We ran HSE06 on S substituting for P (next to 3 Al and 1 In) in InAl3PAs3 (space group P3m1) (1 in 6) and found that its computed HOMO-LUMO energy gap ΔE$_{HL}$ is 0.000 eV.
We ran HSE06 on Ca$_3$Pd$_2$ (space group #148) and found that its electronic density of states near the Fermi level (within about 0.4 eV) is 0.366 states/eV per atom.
When neutral Al$_{\mathrm{V}}$ (next to 6 Al, 4 Cr and 4 V) in V$_3$Cr$_2$Al$_2$ (space group #166) (28-atom host supercell) is calculated with rVV10, the electronic density of states near the Fermi level (within about 0.4 eV) is 0.903 states/eV per atom, the spin polarization near the Fermi level is 2.09 %, the net spin magnetization integrated over the cell is 5.411 μB and the largest atomic spin magnetic moment is 1.081 μB.
When Te$_{\mathrm{S}}$ (site 2 of 3) in Cu$_3$AsS$_4$ (space group #31) (1 in every 16 substituted) is calculated with r2SCAN, the lattice constant a is 7.434 Å, the lattice parameter b is 6.454 Å, the length of lattice vector c is 6.193 Å, the average of the 4 shortest interatomic distances from the doping site is 2.524 Å and the lattice volume change on a per-atom basis is 2.622 %.
When Co3Ni (space group R-3m) is calculated with HSE06 (remark: doubtful: it includes the strain energy of another functional's geometry), the enthalpy of formation is -0.07 eV per atom.
When a sheet of TaTe2 (space group P-6m2) (4 layers) is calculated with rVV10 (remark: doubtful), the cleavage energy is 0.50 J/m2.
When Ge5Si2C9 (space group Pm) is calculated with r2SCAN, the electronic density of states near the Fermi level (within about 0.4 eV) is 0.160 states/eV per atom.
When the Cu$_2$HfP$_2$(10$\bar{1}$1) surface (space group #164) (t$_{film}$ = 8.6 Å) is calculated with r2SCAN+SOC, the computed bandgap is 0.00 eV.
When neutral V$_{\mathrm{Ta}}$ (8-fold site) in Ta$_8$Cr (space group #139) (27-atom host supercell) is calculated with PBEsol, the electronic density of states near the Fermi level (within about 0.4 eV) is 1.212 states/eV per atom.
When the BaAl$_2$Te$_4$(100) surface (space group #125) (t$_{film}$ = 4.2 Å) is calculated with PBEsol, the computed bandgap is 2.06 eV.
When neutral V$_{\mathrm{Nb}}$ (site 1 of 4) in Nb$_7$Mo (space group #123) (32-atom host supercell) is calculated with r2SCAN, the average outward relaxation of the first-neighbor shell around the defect is -0.030 Å and the displacement d$_{max}$ of the most displaced host atom is 0.046 Å.
We ran HSE06 on Na$_{\mathrm{V}}$ in tetragonal lanthanum vanadate (space group #141) (1 in every 6 substituted) and found that its average of the 4 shortest interatomic distances from the doping site is 2.261 Å and its lattice volume change on a per-atom basis is 2.576 %.
We ran HSE06 on neutral H$_{\mathrm{i}}$ in CdZn$_6$S$_7$ (space group #160) (42-atom host supercell) (remark: doubtful) and found that its net spin magnetization integrated over the cell is 0.500 μB and its largest atomic spin magnetic moment is 0.124 μB.
When P substituting for S (site 3 of 3) in Y3CuGeS7 (space group P63) (1 in 14) is calculated with PBEsol (remark: doubtful), the net spin magnetization integrated over the cell is 0.327 μB and the largest atomic spin magnetic moment is 0.070 μB.
When neutral V$_{\mathrm{C}}$ in Cs$_2$LiCoC$_6$N$_6$ (space group #225) (32-atom host supercell) is calculated with HSE06, the average outward relaxation of the first-neighbor shell around the defect is -1.102 Å and the displacement d$_{max}$ of the most displaced host atom is 1.102 Å.
We ran LDA on the Pb$_4$SnSSe$_4$(100) surface (space group #87) (t$_{film}$ = 9.5 Å) (remark: doubtful: it includes the strain energy of another functional's geometry) and found that its surface energy γ is 0.42 J/m2.
We ran r2SCAN+rVV10 on HfZrTaSe6 (space group R3) and found that its electronic density of states near the Fermi level (within about 0.4 eV) is 0.383 states/eV per atom.
We ran PBEsol on Fe substituting for Sn in ilmenite CdSnO3 (space group R-3) (1 in 8) and found that its net spin magnetization integrated over the cell is 3.926 μB and its largest atomic spin magnetic moment is 3.038 μB.
When neutral V$_{\mathrm{Li}}$ (next to 8 Li) in Li$_3$Tl (space group #225) (in the lithium-rich limit, using a cell of 32 atoms) is calculated with HSE06 (remark: doubtful: it includes the strain energy of another functional's geometry), the E$_{form}$ is 0.86 eV.
When Ti$_6$CuZn (space group #123) is calculated with MS0, the electronic density of states near the Fermi level (within about 0.4 eV) is 1.247 states/eV per atom.
When P$_{\mathrm{Bi}}$ (9-fold site) in La$_7$Bi$_3$N$_2$ (space group #139) (1 in every 6 substituted) is calculated with r2SCAN, the lattice constant a is 5.059 Å, the length of lattice vector c is 26.66 Å and the lattice volume change on a per-atom basis is -1.937 %.
We ran vdW-DF3-opt2 on the Au$_3$Cu(11$\bar{2}$0) surface (space group #166) (t$_{film}$ = 8.5 Å) (remark: doubtful: it includes the strain energy of another functional's geometry) and found that its surface energy γ is 1.36 J/m2.
We ran vdW-DF3-opt1 on ordered AgTe$_{0.5}$S$_{0.5}$ (space group #36) and found that its electronic density of states near the Fermi level (within about 0.2 eV) is 0.150 states/eV per atom.
When the (111) surface of CrIr3 (space group Pm-3m) (4.4 Å film) is calculated with mBEEF (remark: doubtful), the spin polarization near the Fermi level is 28.16 %.
We ran PBEsol on Ta4HfV3C6 (space group P1) and found that its computed bandgap is 0.00 eV.
When an atomically thin sheet of CoSb$_2$F$_{12}$ (cobalt(II) hexafluoroantimonate) (space group #2) (thickness 1 layer) is calculated with GAM, the computed bandgap is 0.52 eV.
When Ag6ZnGa (space group P4/mmm) is calculated with PBEsol, the electronic density of states near the Fermi level (within about 0.4 eV) is 0.292 states/eV per atom.
When the MoPt$_2$(001) surface (space group #71) (t$_{film}$ = 16.5 Å) is calculated with r2SCAN+rVV10 (remark: doubtful: it includes the strain energy of another functional's geometry), the surface energy γ is 2.83 J/m2.
We ran SevenNet-0 (machine-learned potential) on Co$_2$PdPtNi$_5$ (space group #8) and found that its arithmetic mean of the Voigt and Reuss shear moduli is 65.46 GPa, its polycrystalline Young's modulus (Hill) is 179.8 GPa, its highest Γ-point phonon frequency of the simulation cell is 263.8 1/cm, its energy of mixing ΔE$_{mix}$ (reference states: Co$_2$Pt$_2$Ni$_5$ and Co$_2$Pd$_2$Ni$_5$, both in space group C2/m) is -5.254 meV atom⁻¹, its ν$_H$ is 0.374 and its longitudinal wave speed c$_L$ in a polycrystal is 5.432 km s⁻¹.
We ran PBEsol+SOC on Co$_2$Pt (space group #12) and found that its electronic density of states near the Fermi level (within about 0.2 eV) is 1.156 states/eV per atom, its largest atomic spin magnetic moment is 1.712 μB and its highest atom-resolved orbital moment m$_L$ in absolute value is 0.080 μB.
We ran r2SCAN on Fe2CoSnN (space group P4/mmm) and found that its electronic density of states near the Fermi level (within about 0.4 eV) is 0.601 states/eV per atom, its spin polarization near the Fermi level is -33.95 % and its largest atomic spin magnetic moment is 2.267 μB.
When the TiV$_2$Mo(110) surface (space group #216) (t$_{film}$ = 6.5 Å) is calculated with HSE06, the computed bandgap is 0.00 eV.